Simulation summary

Compound	Symmetry	System	Functional	Remark	Result
TiSi2	Cmcm	free-standing 0.71 nm thick (001) film, 4 atomic layers, 300 K, current along [1-10]	r²SCAN	not checked against measurements	ballistic conductance per unit width at E − EF = -0.2 eV 5.04 G₀/nm; ballistic conductance per unit width at E − EF = -0.1 eV 5.38 G₀/nm; ballistic conductance per unit width at E − EF = +0.1 eV 4.22 G₀/nm; ballistic conductance per unit width at E − EF = +0.2 eV 3.17 G₀/nm
TaN	Fm-3m	free-standing 1.87 nm thick (110) film, number of atomic layers: 12, T: 300 K, transport axis: [1-10]	r²SCAN	not checked against measurements; magnetic here, unlike the bulk, perhaps spuriously	ballistic conductance per unit width at E − EF = -0.2 eV 12.3 G₀/nm; ballistic conductance per unit width at E − EF = -0.1 eV 12.3 G₀/nm; ballistic conductance per unit width at E − EF = +0.1 eV 12.7 G₀/nm; ballistic conductance per unit width at E − EF = +0.2 eV 14.1 G₀/nm
VSi₂	P6₂22	free-standing 1.05 nm thick (0001) film, number of atomic layers: 5, T: 300 K, transport axis: [11-20]	r²SCAN	not checked against measurements; magnetic here, unlike the bulk, perhaps spuriously	G_ball/W 3.44 G₀/nm; ballistic conductance per unit cross-sectional area 0.253 ×10¹⁵ S/m²; area-normalized ballistic conductance relative to bulk 0.621; conductivity relative to bulk at the same constant relaxation time 0.729; relative contribution of the majority spin channel to the total ballistic conductance 41 %
NbAs	I4₁md	free-standing 1.81 nm thick (112) film, 16 atomic layers thick, inequivalent surfaces, Nb termination on top, current in the [11-1] direction at 300 K	PBEsol on rescaled r²SCAN geometries	not checked against measurements; functionals differ widely on its moments	G_ball/W 2.88 G₀/nm; ballistic conductance per unit cross-sectional area 0.124 ×10¹⁵ S/m²; area-normalized ballistic conductance relative to bulk 3.82; conductivity relative to bulk at the same constant relaxation time 1.94; relative contribution of the majority spin channel to the total ballistic conductance 47 %
Ru	P6₃/mmc	free-standing 0.68 nm thick (11-20) film, 5-atomic-layer slab, ordered N adsorption on the top side at a coverage of 5 × 10¹⁴ atoms/cm², conduction along [1-100] at 300 K	r²SCAN	not checked against measurements; magnetic here, unlike the bulk, perhaps spuriously; functionals differ widely on its moments	G_ball/W 5.85 G₀/nm; ballistic conductance per unit cross-sectional area 0.669 ×10¹⁵ S/m²; area-normalized ballistic conductance relative to bulk 0.476; conductivity relative to bulk at the same constant relaxation time 0.143; relative contribution of the majority spin channel to the total ballistic conductance 53 %; ballistic conductance normalized to the clean-film value in the same crystallographic direction 0.964
W₂N	I4₁/amd	free-standing 0.79 nm thick (001) film, 12-atomic-layer film, top and bottom W-terminated, cut placed 0.14 Å above the next N layer, 300 K, current along whichever in-plane ⟨100⟩ axis conducts less	RPBE on rescaled r²SCAN geometries	not checked against measurements	G_ball/W 4.82 G₀/nm; ballistic conductance per unit cross-sectional area 0.471 ×10¹⁵ S/m²; area-normalized ballistic conductance relative to bulk 0.533; conductivity relative to bulk at the same constant relaxation time 0.408
TaC	Fm-3m	free-standing 1.34 nm thick (100) film, number of atomic layers: 6, T: 300 K, transport axis: [011]	PBEsol on rescaled r²SCAN geometries	not checked against measurements	G_ball/W 16.9 G₀/nm; ballistic conductance per unit cross-sectional area 0.982 ×10¹⁵ S/m²; area-normalized ballistic conductance relative to bulk 0.907; conductivity relative to bulk at the same constant relaxation time 0.819
HfSi₂	Cmcm	free-standing 0.83 nm thick (110) film, 14-layer slab, Si-terminated on both sides, outermost Si–Si interlayer spacing 0.38 Å before relaxation, transport along [001] at 300 K	PBEsol + non-self-consistent spin-orbit coupling on rescaled r²SCAN geometries	not checked against measurements	ballistic conductance per unit width at E − EF = -0.2 eV 5.31 G₀/nm; ballistic conductance per unit width at E − EF = -0.1 eV 4.75 G₀/nm; ballistic conductance per unit width at E − EF = +0.1 eV 4.37 G₀/nm; ballistic conductance per unit width at E − EF = +0.2 eV 4.36 G₀/nm
Pd₂Al₃	P-3m1	free-standing 1.03 nm thick (0001) film, 10 atomic layers thick, terminated on each side by Al 1.02 Å above the next Pd plane before relaxation, current in the [1-100] direction at 300 K	r²SCAN	not checked against measurements	G_ball/W 6.84 G₀/nm; ballistic conductance per unit cross-sectional area 0.513 ×10¹⁵ S/m²; area-normalized ballistic conductance relative to bulk 0.937; conductivity relative to bulk at the same constant relaxation time 0.992
HfN	Fm-3m	free-standing 0.68 nm thick (100) film, number of atomic layers: 3, T: 300 K, transport axis: [011]	PBEsol + non-self-consistent spin-orbit coupling on rescaled r²SCAN geometries	not checked against measurements	ballistic conductance per unit width at E − EF = -0.2 eV 6.83 G₀/nm; ballistic conductance per unit width at E − EF = -0.1 eV 7.41 G₀/nm; ballistic conductance per unit width at E − EF = +0.1 eV 8.07 G₀/nm; ballistic conductance per unit width at E − EF = +0.2 eV 8.35 G₀/nm
Ni	Fm-3m	free-standing 2.2 nm thick (111) film, number of atomic layers: 11, T: 300 K, transport axis: [1-21]	r²SCAN on rescaled PBEsol geometries	not checked against measurements	G_ball/W 40.8 G₀/nm; ballistic conductance per unit cross-sectional area 1.43 ×10¹⁵ S/m²; area-normalized ballistic conductance relative to bulk 0.853; conductivity relative to bulk at the same constant relaxation time 0.894; relative contribution of the majority spin channel to the total ballistic conductance 36 %
Cu3Al	Pmmn	free-standing 0.39 nm thick (010) film, with the a axis shorter than b, 3 atomic layers, both faces Al/Cu-terminated, 300 K, current along [001]	RPBE on rescaled r²SCAN geometries	not checked against measurements	ballistic conductance per unit width at E − EF = -0.2 eV 4.99 G₀/nm; ballistic conductance per unit width at E − EF = -0.1 eV 4.81 G₀/nm; ballistic conductance per unit width at E − EF = +0.1 eV 3.86 G₀/nm; ballistic conductance per unit width at E − EF = +0.2 eV 3.39 G₀/nm
Co	Fm-3m	free-standing 2.94 nm thick (100) film, number of atomic layers: 17, T: 300 K, transport axis: [011]	RPBE on rescaled PBEsol geometries	not checked against measurements; a lower magnetic state may have been missed	ballistic conductance per unit width at E − EF = -0.2 eV 50.6 G₀/nm; ballistic conductance per unit width at E − EF = -0.1 eV 52.2 G₀/nm; ballistic conductance per unit width at E − EF = +0.1 eV 55.6 G₀/nm; ballistic conductance per unit width at E − EF = +0.2 eV 55.2 G₀/nm
NiSi	Pnma	free-standing 1.11 nm thick (001) film, 16 atomic planes, both sides ending in Si 0.59 Å above the adjacent Ni plane as cut, ordered F overlayer adsorbed on the upper side at 5.9 atoms nm⁻², current in the [100] direction at 300 K	r²SCAN	not checked against measurements	G_ball/W 6.76 G₀/nm; ballistic conductance per unit cross-sectional area 0.470 ×10¹⁵ S/m²; area-normalized ballistic conductance relative to bulk 0.726; conductivity relative to bulk at the same constant relaxation time 0.453; ballistic conductance normalized to the clean-film value in the same crystallographic direction 1.06
NbP	I41md	free-standing 1.09 nm thick (112) film, 10 atomic layers, unlike faces with the top one Nb-terminated, with 3.4 N atoms/nm² adsorbed in an ordered layer on the top face, 300 K, current along [11-1]	PBEsol on rescaled r²SCAN geometries	not checked against measurements; functionals differ widely on its moments; very sensitive to the Fermi level	G_ball/W 1.97 G₀/nm; ballistic conductance per unit cross-sectional area 0.141 ×10¹⁵ S/m²; area-normalized ballistic conductance relative to bulk 3.66; conductivity relative to bulk at the same constant relaxation time 1.76; ballistic conductance normalized to the clean-film value in the same crystallographic direction 0.825
MoSi₂	I4/mmm	free-standing 1.19 nm thick (101) film, 12 atomic planes, both sides ending in Si 0.99 Å above the adjacent Mo plane as cut, ordered N overlayer adsorbed on the upper side at 7.4 atoms nm⁻², current in the [1-1-1] direction at 300 K	r²SCAN	not checked against measurements; partly reconstructed from the ideal cut	G_ball/W 4.32 G₀/nm; ballistic conductance per unit cross-sectional area 0.282 ×10¹⁵ S/m²; area-normalized ballistic conductance relative to bulk 2.09; conductivity relative to bulk at the same constant relaxation time 0.944; ballistic conductance normalized to the clean-film value in the same crystallographic direction 0.693
Ni₂Al₃	P-3m1	free-standing 2.84 nm thick (10-10) film, 25-atomic-layer slab, Al termination on both surfaces, 300 K, current ∥ [1-210]	r²SCAN	not checked against measurements	ballistic conductance per unit width at E − EF = -0.2 eV 19.9 G₀/nm; ballistic conductance per unit width at E − EF = -0.1 eV 18.7 G₀/nm; ballistic conductance per unit width at E − EF = +0.1 eV 19.2 G₀/nm; ballistic conductance per unit width at E − EF = +0.2 eV 19.7 G₀/nm
TaAs	I4₁md	free-standing 0.59 nm thick (001) film, thickness: 4 atomic layers, termination: asymmetric (Ta on top), top-side adsorbate: ordered F at 8.4 atoms/nm², temperature: 300 K, transport axis: in-plane <100> with the higher conductance	PBEsol + non-self-consistent spin-orbit coupling on rescaled r²SCAN geometries	not checked against measurements	G_ball/W 4.37 G₀/nm; ballistic conductance per unit cross-sectional area 0.582 ×10¹⁵ S/m²; area-normalized ballistic conductance relative to bulk 17.6; conductivity relative to bulk at the same constant relaxation time 17.7
Al₃Zr	I4/mmm	free-standing 1.22 nm thick (101) film, D0₂₃, 25 atomic layers, symmetric Al termination, cleaved 0.49 Å above the next Al plane, 300 K, transport along [010]	RPBE on rescaled r²SCAN geometries	not checked against measurements	ballistic conductance per unit width at E − EF = -0.2 eV 6.84 G₀/nm; ballistic conductance per unit width at E − EF = -0.1 eV 7.08 G₀/nm; ballistic conductance per unit width at E − EF = +0.1 eV 5.23 G₀/nm; ballistic conductance per unit width at E − EF = +0.2 eV 5.00 G₀/nm
Os₂Al₃	I4/mmm	free-standing 2.83 nm thick (001) film, 20 atomic layers thick, terminated on each side by Al 1.26 Å above the next Os plane before relaxation, current in the [110] direction at 300 K	PBEsol on rescaled r²SCAN geometries	not checked against measurements	ballistic conductance per unit width at E − EF = -0.2 eV 28.8 G₀/nm; ballistic conductance per unit width at E − EF = -0.1 eV 23.2 G₀/nm; ballistic conductance per unit width at E − EF = +0.1 eV 17.6 G₀/nm; ballistic conductance per unit width at E − EF = +0.2 eV 15.5 G₀/nm
Pt	Fm-3m	free-standing 0.68 nm thick (111) film, 3-atomic-layer slab, ordered F adsorption on the top side at a coverage of 7.5 × 10¹⁴ atoms/cm², conduction along [1-21] at 300 K	PBEsol + non-self-consistent spin-orbit coupling	not checked against measurements	G_ball/W 12.3 G₀/nm; ballistic conductance per unit cross-sectional area 1.41 ×10¹⁵ S/m²; area-normalized ballistic conductance relative to bulk 0.793; conductivity relative to bulk at the same constant relaxation time 0.714; ballistic conductance normalized to the clean-film value in the same crystallographic direction 0.903
Al₂Sc	Fd-3m	free-standing 0.62 nm thick (110) film, 5-atomic-layer slab, Al termination on both surfaces, 300 K, current ∥ [001]	PBEsol on rescaled r²SCAN geometries	not checked against measurements; functionals differ widely on its moments	G_ball/W 5.64 G₀/nm; ballistic conductance per unit cross-sectional area 0.703 ×10¹⁵ S/m²; area-normalized ballistic conductance relative to bulk 1.32; conductivity relative to bulk at the same constant relaxation time 1.05
Al₃Sc	Pm-3m	free-standing 1.3 nm thick (110) film, 9 atomic layers, Al-terminated on both sides, ordered Cl adlayer of 4.2 atoms/nm² on the top surface, T = 300 K, transport along [1-10]	r²SCAN	not checked against measurements	ballistic conductance per unit width at E − EF = -0.2 eV 7.88 G₀/nm; ballistic conductance per unit width at E − EF = -0.1 eV 8.19 G₀/nm; ballistic conductance per unit width at E − EF = +0.1 eV 7.75 G₀/nm; ballistic conductance per unit width at E − EF = +0.2 eV 6.97 G₀/nm
Os	P6₃/mmc	free-standing 0.65 nm thick (0001) film, 3-atomic-layer slab, ordered O adsorption on the top side at a coverage of 7.7 × 10¹⁴ atoms/cm², conduction along [1-100] at 300 K	RPBE on rescaled r²SCAN geometries	not checked against measurements	G_ball/W 9.02 G₀/nm; ballistic conductance per unit cross-sectional area 1.07 ×10¹⁵ S/m²; area-normalized ballistic conductance relative to bulk 0.957; conductivity relative to bulk at the same constant relaxation time 0.654; ballistic conductance normalized to the clean-film value in the same crystallographic direction 0.742